Calculated properties

- SiH2F(GeH3) + H2O2 → H2O + SiHF(OH)(GeH3) (in water), 1 molar in pure water, molecules treated as undissociated, explicit solvent omitted: r²SCAN-D4/SMD//B3LYP-D4 (remark: checked against only a few measurements) reaction Gibbs energy ΔrG at 25 °C -436.7 kJ mol⁻¹
- transformation of Sn(OH)3(NHSn(OH)3) into Sn(OH)3(NH2) and SnF(OH)3 by reaction with HF under aqueous conditions, 1 molar in pure water, molecules treated as undissociated, explicit solvent omitted: DLPNO-CCSD(T)/CBS//B3LYP-D4 plus ωB97M-V/SMD solvation (remark: checked against only a few measurements; the continuum hydrates HF too weakly) reaction Gibbs energy ΔrG at 25 °C -36.0 kJ mol⁻¹
- the aqueous reaction HCl + Al(OH)2(SbH2)(H2O) → AlCl(OH)2(H2O) + SbH3, undissociated molecules at 1 mol/L in pure water, no explicit solvent: ωB97M-V/SMD//B3LYP-D4 (remark: checked against only a few measurements) reaction Gibbs energy ΔrG at 25 °C -124.6 kJ mol⁻¹, electronic energy of reaction -121.9 kJ mol⁻¹
- aqueous reaction HF + H8F2O5Si5 (SMILES F[Si]1(F)O[SiH2]O[SiH2]O[SiH2]O[SiH2]O1) → SiF3(OSiH2OSiH2OSiH2OSiH2OH), 1 molar in pure water, molecules treated as undissociated, explicit solvent omitted: r²SCAN-D4/SMD//B3LYP-D4 (remark: checked against only a few measurements; the continuum hydrates HF too weakly) reaction Gibbs energy ΔrG at 25 °C 0.6 kJ mol⁻¹